Crystal & Case & Method & Remark & Formation energy at the electrode's Fermi level (against fcc Al and N2 molecules) [eV] \\
\hline
Al_N in the TiN(111)–m-HfO2(001)–TiN(111) capacitor stack & at interface 1 in the electrode's terminating plane, bound to 6 Ti, defect density 6.3×10¹³ per cm² & hybrid DFT (HSE06) & one site in one model; the defect moves or rebonds away from this site; far spins add noise; a hybrid's energy for a metal is a doubtful reference; not checked against measurements & 5.79 \\